First-principles data

DD-RSH-CAM with spin-orbit coupling run on ordered GaAs0.75P0.25 [P-43m] finished: computed excess of the least direct gap over the band gap by DD-RSH-CAM = 0.00 eV
DFT (r2SCAN) run on V3Mn2Ru [P4/mmm], (103) slab finished: surface energy = 2.37 J/m²